Relaxed structures from a DFT study of the reaction Zr-O + H2S → Zr-SH + H-O of one molecule with one Zr-O bond in amorphous ZrO2

They can include metastable forms, forms that only their symmetry keeps from distorting, and reference structures, such as a clean host or a free molecule. Many lattices were held, and may come from another functional. Learned potentials proposed many of the starting structures, and made any amorphous part.

A cell of the film with the gas or its products, at a minimum along the reaction's path (2 H, 72 O, 1 S and 36 Zr atoms), relaxed in r2SCAN+rVV10:
111
Lattice="10.8604 0.1515 -0.11 0.1508 10.7587 0.045 -0.1126 0.0447 11.4632" pbc="T T T"
O 10.116 8.831 0.22
Zr 8.11 9.333 0.297
O 0.176 0.613 0.442
O 2.023 2.914 0.36
O 10.058 3.105 0.403
Zr 10.314 5.12 0.449
Zr 6.918 5.779 0.506
Zr 3.705 7.493 0.913
O 6.713 10.577 1.146
O 6.062 3.872 1.229
O 7.702 7.642 1.24
Zr 4.692 10.649 1.393
O 1.729 8.983 1.606
Zr 0.893 1.982 1.751
O 8.548 4.971 1.787
O 10.548 6.758 1.844
O 9.05 10.319 1.915
O 2.728 0.767 2.127
O 2.812 6.282 2.17
Zr 10.583 8.923 2.338
O 0.363 4.05 2.418
O 4.332 8.729 2.516
O 6.157 6.236 2.571
Zr 7.439 0.523 2.968
O 5.33 1.049 2.957
O 10.118 1.819 2.967
O 7.508 2.583 3.087
Zr 8.437 6.599 3.115
Zr 1.221 5.77 3.236
Zr 5.947 4.152 3.311
Zr 9.286 3.609 3.435
O 4.074 3.569 3.562
Zr 2.459 9.106 3.628
O 9.204 8.367 3.657
Zr 3.581 1.675 3.788
O 6.705 9.537 3.822
O 0.729 10.216 3.786
O 1.038 7.686 3.92
Zr 5.448 7.788 4.095
O 1.593 2.234 4.231
O 7.738 4.898 4.225
O 10.114 5.646 4.264
O 3.638 10.431 4.648
O 8.672 0.16 4.679
O 7.338 7.204 4.827
Zr 10.596 0.986 4.89
O 5.124 5.877 4.916
O 3.533 7.835 4.95
O 1.935 5.16 5.073
O 9.642 2.84 5.297
Zr 8.079 9.095 5.351
O 6.171 3.571 5.5
O 3.758 1.883 5.909
Zr 2.088 3.292 6.013
Zr 6.854 5.483 6.094
O 9.802 8.064 6.142
O 5.836 8.829 6.127
Zr 10.634 6.206 6.189
Zr 3.44 6.296 6.316
Zr 4.669 10.535 6.397
O 6.121 1.005 6.607
O 0.773 1.796 6.662
O 8.951 4.974 6.833
O 10.911 10.377 6.793
O 3.694 4.266 6.883
Zr 5.274 2.847 7.074
O 1.557 6.829 7.072
O 0.712 4.327 7.248
Zr 9.927 3.215 7.379
O 5.168 6.484 7.427
O 7.694 7.006 7.433
O 8.053 9.692 7.355
O 3.058 10.534 7.584
O 6.446 4.457 7.947
O 8.805 1.634 7.975
Zr 9.95 8.991 7.957
Zr 6.373 8.253 8.223
Zr 1.101 0.484 8.253
O 10.138 6.788 8.412
O 5.551 10.189 8.463
Zr 7.242 0.56 8.567
O 2.941 2 8.722
S 3.632 8.272 8.704
O 5.695 1.902 8.987
Zr 8.252 5.571 8.96
O 2.901 5.392 9.133
O 0.806 8.659 9.14
O 0.446 2.297 9.198
Zr 1.266 6.616 9.152
O 9.205 3.84 9.256
Zr 4.988 5.416 9.35
O 10.344 10.752 9.488
Zr 3.919 0.326 9.552
H 4.372 7.626 9.641
O 6.542 6.846 9.723
O 7.655 9.422 9.754
Zr 2.225 3.507 9.993
O 2.178 10.763 10.144
Zr 9.687 1.923 10.295
O 4.316 3.715 10.259
H 2.64 8.165 10.265
O 6.775 4.485 10.362
O 7.694 1.43 10.544
O 0.719 5.13 10.506
O 8.745 6.079 10.89
O 2.07 7.661 10.947
Zr 5.971 2.711 11.011
Zr 0.805 9.617 11.091
O 4.485 1.281 11.298
O 4.791 6.292 11.392
O 4.231 9.365 11.384

A cell of the film after the reaction (2 H, 72 O, 1 S and 36 Zr atoms), relaxed in r2SCAN+rVV10:
111
Lattice="10.8604 0.1515 -0.11 0.1508 10.7587 0.045 -0.1126 0.0447 11.4632" pbc="T T T"
O 4.909 6.251 0.014
O 10.091 8.898 0.202
O 2.009 2.906 0.344
Zr 8.089 9.373 0.309
O 0.169 0.595 0.397
O 10.015 3.044 0.402
Zr 10.304 5.035 0.397
Zr 6.929 5.793 0.5
H 1.064 7.042 0.494
Zr 3.613 7.6 0.716
O 6.103 3.861 1.219
O 7.714 7.657 1.237
O 6.768 10.706 1.169
Zr 4.751 10.721 1.439
O 1.78 9.056 1.527
O 10.796 6.761 1.62
Zr 0.901 1.94 1.716
O 8.602 5.002 1.777
O 9.069 10.346 1.934
O 2.765 0.811 2.123
O 2.905 6.422 2.173
Zr 10.603 8.98 2.314
O 0.4 4.033 2.381
O 4.351 8.747 2.442
O 6.229 6.2 2.592
Zr 7.485 0.556 2.996
O 5.368 1.102 3.029
O 10.136 1.814 2.957
O 7.56 2.603 3.077
Zr 1.298 5.785 3.139
Zr 8.427 6.603 3.112
Zr 5.982 4.115 3.297
Zr 9.349 3.627 3.411
O 4.075 3.607 3.555
O 9.234 8.354 3.603
Zr 2.507 9.097 3.561
O 0.759 10.234 3.716
Zr 3.585 1.706 3.802
O 6.731 9.526 3.793
O 1.054 7.697 3.856
Zr 5.467 7.785 4.02
O 1.592 2.231 4.237
O 7.786 4.872 4.223
O 10.15 5.688 4.176
O 3.624 10.437 4.627
O 8.86 10.897 4.745
O 7.358 7.199 4.805
Zr 10.633 0.983 4.87
O 5.176 5.881 4.927
O 3.565 7.823 4.862
O 1.865 5.17 5.054
O 9.692 2.853 5.274
Zr 8.076 9.077 5.358
O 6.185 3.552 5.495
O 3.753 1.883 5.914
Zr 2.068 3.287 6.003
Zr 6.931 5.461 6.048
Zr 10.731 6.2 6.127
O 9.809 8.028 6.094
O 5.851 8.84 6.098
Zr 3.464 6.248 6.195
Zr 4.684 10.543 6.378
O 6.134 1.023 6.596
O 0.779 1.792 6.66
O 3.674 4.269 6.831
O 8.977 4.992 6.799
O 0.154 10.194 6.836
Zr 5.261 2.877 7.086
O 1.642 6.862 7.091
O 0.716 4.335 7.237
Zr 9.927 3.216 7.368
O 7.604 6.973 7.419
O 8.105 9.642 7.384
O 4.93 6.655 7.519
O 3.1 10.45 7.614
O 8.817 1.612 7.925
O 6.35 4.556 7.916
Zr 10.049 8.996 7.882
Zr 1.168 0.484 8.232
H 3.05 8.05 8.227
Zr 6.324 8.248 8.268
O 10.15 6.805 8.371
O 5.53 10.172 8.392
Zr 7.24 0.551 8.527
O 2.947 1.972 8.682
Zr 8.217 5.573 8.947
O 5.683 1.884 8.967
O 2.842 5.36 9.147
O 0.888 8.639 9.126
O 0.444 2.292 9.17
O 9.158 3.82 9.224
Zr 1.228 6.571 9.202
Zr 4.905 5.547 9.415
S 3.73 8.224 9.377
O 10.375 10.725 9.415
Zr 3.945 0.282 9.572
O 6.57 6.871 9.758
O 7.538 9.489 9.802
Zr 2.227 3.467 9.966
O 4.319 3.744 10.22
O 2.19 10.817 10.17
Zr 9.692 1.893 10.259
O 6.758 4.519 10.341
O 0.642 4.989 10.406
O 7.701 1.448 10.485
O 8.76 6.069 10.866
Zr 5.974 2.733 10.966
Zr 0.815 9.595 11.02
O 1.577 7.367 11.227
O 4.487 1.319 11.301
O 4.398 9.446 11.43

A cell of the film after the reaction (2 H, 72 O, 1 S and 36 Zr atoms), relaxed in r2SCAN+rVV10:
111
Lattice="10.782 -0.2417 0.271 -0.2384 11.3992 0.0377 0.2715 0.0354 10.8581" pbc="T T T"
Zr 7.62 9.012 0.32
O 2.598 5.561 0.439
O 3.44 3.038 0.535
Zr 3.763 1.011 0.605
Zr 0.053 10.733 0.563
O 5.724 7.904 0.764
H 8.617 4.565 0.948
O 8.009 6.972 1.024
O 5.76 4.626 1.103
O 5.671 1.749 1.324
Zr 0.702 4.892 1.264
Zr 2.475 7.585 1.333
O 1.42 9.379 1.26
O 9.431 9.074 1.379
O 9.45 0.605 1.799
O 6.637 10.328 1.776
O 1.257 0.402 2.025
O 3.73 10.987 2.044
O 10.389 2.92 2.131
O 9.563 5.241 2.058
Zr 6.271 6.358 2.146
Zr 7.365 0.924 2.17
O 0.869 6.819 2.236
Zr 3.918 4.183 2.252
O 3.992 6.352 2.305
Zr 9.642 7.323 2.653
O 1.956 4.448 2.856
O 3.282 8.614 3.037
Zr 5.088 9.989 3.135
O 7.392 2.804 3.201
Zr 1.857 10.228 3.199
O 4.242 2.628 3.426
O 5.739 7.885 3.534
O 0.261 8.977 3.545
Zr 10.622 1.117 3.604
O 7.793 6.126 3.573
Zr 8.867 4.145 3.719
O 6.282 0.371 3.837
O 5.24 4.964 3.849
O 8.57 8.459 3.998
O 1.591 2.201 4.091
Zr 3.924 6.873 4.327
O 9.096 -0.039 4.493
O 10.378 5.358 4.649
O 10.005 2.711 4.716
Zr 5.702 2.981 4.702
O 3.264 10.875 4.653
O 0.653 11.269 4.669
Zr 1.154 4.138 4.798
Zr 7.047 7.928 5.203
O 5.761 9.688 5.177
Zr 9.901 9.541 5.312
O 2.493 5.843 5.376
O 8.079 4.291 5.642
Zr 7.376 -0.094 5.678
Zr 2.361 1.214 5.681
O 3.249 8.349 5.664
O 7.175 1.927 5.879
O 4.383 1.62 5.985
O 5.114 6.685 6.112
O 2.22 3.275 6.244
O 7.959 9.459 6.249
O 10.158 7.678 6.311
Zr 4.12 10.083 6.386
Zr 9.437 5.735 6.458
O 5.419 3.829 6.644
O 7.607 6.708 6.687
O 10.548 3.946 6.928
O 0.938 1.384 7.185
Zr 8.538 2.798 7.199
Zr 3.031 6.861 7.18
O 10.393 9.999 7.291
O 5.958 -0.077 7.38
O 8.619 0.52 7.501
O 2.734 11.05 7.472
Zr 6.157 5.474 7.563
Zr 4.969 2.153 7.865
Zr 1.074 3.322 8.033
O 1.713 8.15 7.978
O 4.245 8.852 8.053
O 8.062 4.622 8.18
O 2.089 5.209 8.223
O 10.049 6.17 8.346
Zr 10.477 8.213 8.321
Zr 10.403 0.091 8.584
O 7.048 2.268 8.569
O 4.365 6.219 8.645
O 3.122 2.705 8.652
O 9.9 2.318 8.892
Zr 7.201 0.171 9.095
Zr 2.549 9.801 9.108
O 5.357 3.955 9.238
H 1.074 6.23 9.44
O 6.721 6.505 9.358
O 0.482 10.02 9.396
O 8.799 8.126 9.529
Zr 3.414 4.501 9.678
Zr 5.285 7.971 9.69
O 6.351 9.687 9.732
O 5.34 1.138 9.833
Zr 8.643 6.053 9.778
O 8.672 10.755 10.003
O 0.458 1.045 10.149
O 0.906 3.827 10.262
S 0.471 6.983 10.391
O 3.454 8.393 10.427
O 2.607 11.284 10.424
Zr 6.555 3.056 10.691
O 8.047 1.62 10.939
O 8.598 4.178 10.931
Zr 10.062 2.244 11.082

A cell of the film after the gas was taken out (72 O and 36 Zr atoms), relaxed in r2SCAN+rVV10:
108
Lattice="10.782 -0.2417 0.271 -0.2384 11.3992 0.0377 0.2715 0.0354 10.8581" pbc="T T T"
O 2.526 5.64 0.329
Zr 7.621 8.967 0.347
Zr 3.747 1.023 0.584
O 3.254 3.032 0.585
Zr 0.029 10.725 0.567
O 5.707 7.818 0.753
O 5.66 4.63 1.063
O 8.008 6.926 1.076
Zr 0.717 4.83 1.233
O 5.623 1.846 1.312
Zr 2.552 7.597 1.315
O 1.446 9.387 1.25
O 9.412 9.077 1.427
O 0.695 6.922 1.578
O 9.333 0.649 1.846
O 6.582 10.295 1.769
O 3.716 10.996 2.04
O 1.172 0.356 2.059
O 10.4 2.88 2.137
O 9.623 5.217 2.065
Zr 7.278 0.914 2.153
Zr 6.251 6.288 2.167
Zr 3.925 4.113 2.274
O 3.938 6.29 2.347
Zr 9.593 7.273 2.634
O 1.934 4.517 2.859
O 3.275 8.579 3.061
O 7.381 2.784 3.214
Zr 5.057 9.971 3.158
Zr 1.834 10.19 3.2
O 4.206 2.597 3.494
O 5.735 7.847 3.527
Zr 10.569 1.091 3.616
O 7.793 6.083 3.576
O 0.313 8.844 3.587
Zr 8.876 4.138 3.687
O 5.276 4.918 3.837
O 6.27 0.338 3.853
O 8.589 8.42 4.034
O 1.563 2.175 4.076
Zr 3.928 6.843 4.367
O 9.121 -0.113 4.558
O 3.277 10.815 4.645
O 9.989 2.696 4.729
Zr 5.723 2.932 4.715
O 10.381 5.362 4.679
O 0.657 11.21 4.68
Zr 1.148 4.107 4.802
Zr 7.051 7.875 5.207
O 5.759 9.637 5.191
Zr 9.927 9.467 5.341
O 2.5 5.808 5.396
O 8.098 4.262 5.65
Zr 2.35 1.184 5.669
O 3.213 8.302 5.72
Zr 7.146 11.233 5.742
O 7.19 1.864 5.866
O 4.371 1.546 6.018
O 5.16 6.66 6.096
O 2.218 3.222 6.237
O 7.972 9.387 6.277
O 10.204 7.596 6.409
Zr 4.118 10.057 6.408
O 5.424 3.778 6.635
Zr 9.473 5.672 6.551
O 7.649 6.674 6.698
O 10.575 3.908 6.931
O 0.94 1.338 7.19
Zr 8.538 2.743 7.172
Zr 2.997 6.829 7.236
O 10.4 9.938 7.326
O 5.715 11.263 7.427
O 8.608 0.456 7.52
Zr 6.182 5.43 7.524
O 2.7 10.988 7.479
Zr 4.95 2.1 7.885
Zr 1.073 3.28 8.044
O 8.09 4.59 8.136
O 4.215 8.813 8.073
O 2.142 5.13 8.187
O 1.685 8.02 8.222
Zr 10.473 8.159 8.381
O 7.029 2.226 8.537
Zr 10.395 0.061 8.601
O 10.131 6.081 8.568
O 4.396 6.196 8.631
O 3.102 2.66 8.69
O 9.883 2.27 8.859
Zr 7.205 0.126 9.123
Zr 2.546 9.796 9.142
O 5.348 3.916 9.225
O 6.765 6.452 9.338
O 0.48 9.971 9.438
Zr 3.417 4.493 9.665
Zr 5.308 7.914 9.679
O 8.945 7.983 9.711
O 6.395 9.598 9.706
O 5.302 1.05 9.815
Zr 8.601 5.876 9.869
O 8.682 10.643 9.992
O 0.362 1.054 10.186
O 0.766 3.903 10.236
O 2.546 11.301 10.436
O 3.489 8.403 10.454
Zr 6.632 3.074 10.633
O 8.476 3.995 10.81
O 7.961 1.448 10.873
Zr 9.931 2.291 11.086

A cell of the film with the gas or its products, at a minimum along the reaction's path (2 H, 72 O, 1 S and 36 Zr atoms), relaxed in r2SCAN+rVV10:
111
Lattice="10.782 -0.2417 0.271 -0.2384 11.3992 0.0377 0.2715 0.0354 10.8581" pbc="T T T"
Zr 9.656 2.409 0.275
O 2.554 5.777 0.267
Zr 7.784 9.18 0.334
Zr 0.297 10.681 0.548
Zr 3.777 1.083 0.591
O 3.202 3.045 0.578
O 9.977 6.112 0.803
O 7.517 7.268 0.916
O 4.989 7.642 0.941
O 5.549 4.659 1.058
Zr 0.734 5.077 1.051
O 5.563 2.004 1.316
O 9.7 8.989 1.349
Zr 2.83 7.645 1.355
O 1.604 9.34 1.403
O 6.273 10.511 1.577
O 10.073 3.542 1.986
O 9.262 1.116 2.107
Zr 6.177 6.274 2.141
O 1.036 0.257 2.204
Zr 7.206 1.056 2.16
O 1.044 6.834 2.151
O 3.611 11.148 2.159
Zr 3.893 4.056 2.315
O 3.826 6.161 2.554
H 7.779 8.589 2.648
O 1.873 4.346 2.744
Zr 9.949 7.19 2.797
O 8.135 5.817 2.853
S 8.391 9.711 3.115
O 3.425 8.638 3.167
Zr 5.011 10.117 3.165
O 7.228 2.841 3.283
Zr 1.854 10.172 3.322
O 4.16 2.638 3.616
O 5.914 7.741 3.636
Zr 8.779 4.094 3.673
O 0.275 8.85 3.663
Zr 10.574 0.995 3.833
O 6.333 0.374 3.903
O 5.407 4.937 3.891
H 7.355 9.817 3.968
O 1.564 2.095 4.115
O 10.383 5.403 4.428
Zr 3.989 6.877 4.437
O 10.054 2.757 4.649
Zr 1.15 4.139 4.672
O 8.788 7.458 4.736
O 3.313 10.879 4.691
Zr 5.694 3.05 4.811
O 0.692 11.12 4.836
O 9.195 -0.02 4.9
O 5.748 9.69 5.226
O 2.549 5.817 5.382
Zr 6.972 7.88 5.496
Zr 9.931 9.36 5.526
O 8.096 4.41 5.602
Zr 2.391 1.219 5.738
Zr 7.356 -0.05 5.831
O 3.192 8.333 5.766
O 7.214 1.97 5.928
O 4.406 1.621 6.061
O 2.176 3.275 6.188
O 5.206 6.716 6.208
O 7.967 9.433 6.315
Zr 9.465 5.854 6.425
Zr 4.136 10.051 6.428
O 10.573 7.617 6.511
O 5.435 3.855 6.733
O 10.532 4.053 6.86
O 7.67 6.763 7.01
O 0.941 1.386 7.235
Zr 8.529 2.873 7.259
Zr 3.025 6.85 7.272
O 10.312 9.954 7.442
O 2.766 11.086 7.476
O 5.734 11.283 7.482
O 8.585 0.518 7.631
Zr 6.21 5.464 7.731
Zr 4.938 2.147 7.931
Zr 1.049 3.392 7.969
O 4.304 8.846 8.087
O 8.041 4.559 8.208
O 2.143 5.186 8.164
O 1.786 8.069 8.294
Zr 10.578 8.166 8.476
O 6.992 2.245 8.614
O 3.08 2.693 8.646
O 10.061 6.155 8.558
Zr 10.403 0.15 8.669
O 4.384 6.226 8.703
O 9.904 2.37 8.888
Zr 2.627 9.857 9.117
Zr 7.173 0.177 9.197
O 5.3 3.933 9.274
O 0.568 10.037 9.418
O 6.758 6.427 9.543
Zr 3.369 4.5 9.683
O 8.991 8.148 9.729
O 5.239 0.979 9.816
Zr 5.31 7.906 9.791
O 6.441 9.572 9.831
O 8.693 10.784 10.049
Zr 8.762 6.053 10.115
O 0.908 3.9 10.178
O 0.274 1.071 10.343
O 3.427 8.514 10.395
O 2.51 11.297 10.54
Zr 6.667 3.214 10.639
O 7.954 1.547 10.918
O 8.458 4.091 10.869

A cell of the film with the gas or its products, at a minimum along the reaction's path (2 H, 72 O, 1 S and 36 Zr atoms), relaxed in r2SCAN+rVV10:
111
Lattice="10.782 -0.2417 0.271 -0.2384 11.3992 0.0377 0.2715 0.0354 10.8581" pbc="T T T"
O 2.55 5.761 0.246
Zr 9.632 2.414 0.26
Zr 7.773 9.164 0.336
O 3.23 3.03 0.547
Zr 0.266 10.702 0.545
Zr 3.776 1.056 0.603
O 9.954 6.139 0.71
O 7.526 7.256 0.907
O 4.976 7.607 0.907
O 5.535 4.638 1.048
Zr 0.7 5.094 1.006
O 5.572 1.94 1.346
Zr 2.806 7.639 1.327
O 9.642 9.017 1.339
O 1.587 9.34 1.352
O 6.391 10.436 1.628
O 10.018 3.609 1.926
O 9.299 1.162 2.091
Zr 6.172 6.261 2.101
O 0.981 6.849 2.085
O 3.679 11.075 2.122
O 1.086 0.273 2.179
Zr 7.242 1.02 2.193
Zr 3.848 4.065 2.275
O 3.778 6.151 2.529
Zr 9.878 7.287 2.643
O 1.825 4.331 2.699
O 8.134 5.828 2.824
H 7.844 8.921 2.931
O 3.426 8.619 3.137
Zr 5.077 10.066 3.2
O 7.24 2.829 3.296
Zr 1.906 10.179 3.265
S 8.341 10.029 3.533
O 4.111 2.668 3.596
O 5.877 7.744 3.583
O 0.318 8.836 3.589
Zr 8.783 4.112 3.658
Zr 10.577 0.97 3.837
O 6.222 0.444 3.922
O 5.401 4.954 3.86
O 1.56 2.058 4.116
Zr 3.949 6.858 4.406
O 10.086 2.78 4.547
O 10.387 5.367 4.491
Zr 1.136 4.121 4.643
O 8.791 7.489 4.647
O 3.347 10.848 4.672
Zr 5.66 3.061 4.771
O 0.738 11.066 4.809
O 9.269 0.228 5.168
O 5.776 9.65 5.243
H 8.004 9.627 5.26
O 2.533 5.802 5.364
Zr 6.934 7.792 5.398
Zr 10.089 9.298 5.484
O 8.087 4.405 5.591
Zr 2.393 1.208 5.746
O 3.183 8.316 5.747
Zr 7.318 0.056 5.787
O 4.392 1.629 6.044
O 7.148 2.018 5.96
O 5.216 6.7 6.147
O 2.154 3.26 6.177
O 7.997 9.421 6.29
Zr 9.476 5.818 6.405
Zr 4.14 10.031 6.416
O 10.6 7.589 6.487
O 5.401 3.874 6.705
O 10.499 3.996 6.858
O 7.669 6.767 6.947
O 0.944 1.36 7.243
Zr 8.529 2.874 7.274
Zr 2.994 6.842 7.256
O 5.967 -0.1 7.423
O 10.313 9.93 7.433
O 2.761 11.066 7.455
O 8.544 0.515 7.663
Zr 6.204 5.465 7.697
Zr 4.95 2.159 7.909
Zr 1.043 3.365 7.961
O 2.124 5.176 8.142
O 4.288 8.834 8.071
O 8.048 4.582 8.183
O 1.77 8.06 8.285
O 10.064 6.141 8.523
Zr 10.559 8.158 8.475
O 6.995 2.259 8.626
O 3.088 2.689 8.618
Zr 10.376 0.133 8.654
O 4.372 6.221 8.659
O 9.89 2.359 8.881
Zr 2.604 9.856 9.108
Zr 7.165 0.171 9.201
O 5.304 3.941 9.257
O 0.551 10.021 9.424
O 6.74 6.442 9.498
Zr 3.367 4.493 9.652
O 8.953 8.128 9.687
O 5.242 1.013 9.824
Zr 5.295 7.907 9.765
O 6.408 9.583 9.834
O 8.685 10.76 10.04
Zr 8.733 6.027 10.055
O 0.905 3.887 10.154
O 0.258 1.069 10.319
O 3.414 8.504 10.372
O 2.5 11.307 10.519
Zr 6.624 3.161 10.653
O 8.412 4.069 10.828
O 7.947 1.514 10.934

A cell of the film after the reaction (2 H, 72 O, 1 S and 36 Zr atoms), relaxed in r2SCAN+rVV10:
111
Lattice="10.782 -0.2417 0.271 -0.2384 11.3992 0.0377 0.2715 0.0354 10.8581" pbc="T T T"
Zr 9.686 2.45 0.294
O 2.535 5.798 0.289
Zr 7.649 9.168 0.318
Zr 0.286 10.782 0.529
Zr 3.827 1.087 0.606
O 3.152 3.054 0.59
O 10.13 6.159 0.624
O 7.888 7.175 0.935
O 5.572 8.156 1.009
O 5.588 2.143 1.103
O 5.656 4.743 1.06
Zr 0.745 5.079 1.115
O 9.663 9.104 1.122
O 6.378 10.751 1.247
Zr 2.669 7.654 1.397
O 1.565 9.377 1.382
Zr 6.312 6.385 2.04
O 9.237 1.032 2.131
Zr 7.152 1.186 2.07
O 10.108 3.532 2.077
O 0.928 6.897 2.146
O 3.777 11.067 2.114
O 1.109 0.323 2.204
Zr 3.959 4.083 2.25
O 3.981 6.291 2.361
Zr 9.719 7.378 2.359
O 1.976 4.452 2.807
H 8.487 10.413 2.767
O 8.169 5.84 2.913
Zr 5.259 9.891 2.894
O 3.436 8.634 3.131
S 7.872 9.274 3.119
O 7.176 2.915 3.296
Zr 1.887 10.211 3.293
O 4.226 2.554 3.442
O 0.076 9.015 3.466
O 6.402 0.254 3.737
O 5.89 7.566 3.708
Zr 8.791 4.09 3.765
Zr 10.54 0.932 3.86
O 5.184 4.911 3.973
O 1.525 2.092 4.125
Zr 3.959 6.772 4.38
O 10.398 5.275 4.564
O 9.96 2.646 4.716
Zr 1.15 4.116 4.692
Zr 5.598 3.044 4.808
O 3.202 10.924 4.759
O 0.67 11.088 4.835
O 8.769 7.415 4.925
O 8.937 11.195 4.933
O 5.746 9.639 5.157
O 2.509 5.796 5.396
Zr 6.887 7.792 5.521
Zr 9.924 9.292 5.451
Zr 7.305 -0.028 5.707
O 8.076 4.422 5.712
O 3.211 8.285 5.732
Zr 2.336 1.176 5.752
O 7.177 1.958 5.845
O 4.354 1.672 6.02
O 2.142 3.258 6.216
O 5.171 6.66 6.218
Zr 9.52 5.917 6.395
Zr 4.122 10.023 6.351
O 10.718 7.654 6.492
O 7.833 9.393 6.564
O 5.417 3.833 6.766
O 10.461 4.017 6.913
O 7.629 6.717 7.096
O 0.905 1.36 7.248
Zr 8.477 2.869 7.264
Zr 3.008 6.854 7.27
O 10.199 9.939 7.426
O 5.721 11.269 7.373
H 8.006 9.258 7.513
O 2.82 11.106 7.509
O 8.547 0.571 7.578
Zr 6.144 5.429 7.783
Zr 4.844 2.104 7.938
Zr 1.005 3.38 7.974
O 4.298 8.844 8.086
O 2.119 5.184 8.161
O 1.841 8.092 8.378
O 7.893 4.458 8.465
O 10.091 6.176 8.467
Zr 10.631 8.214 8.477
O 6.883 2.197 8.582
Zr 10.33 0.155 8.66
O 3.02 2.676 8.667
O 4.361 6.245 8.726
O 9.863 2.387 8.897
Zr 7.105 0.171 9.162
Zr 2.686 9.911 9.151
O 5.224 3.917 9.296
O 0.607 10.111 9.372
O 8.944 8.176 9.596
O 6.509 9.508 9.552
O 5.122 0.787 9.735
Zr 3.303 4.486 9.699
O 6.711 6.42 9.676
Zr 5.311 7.948 9.764
Zr 8.792 6.08 10.008
O 8.618 10.808 10.012
O 0.915 3.916 10.215
O 0.254 1.113 10.313
Zr 6.828 3.394 10.497
O 3.541 8.553 10.518
O 2.491 11.338 10.583
O 8.026 1.706 10.867
O 8.597 4.211 10.968
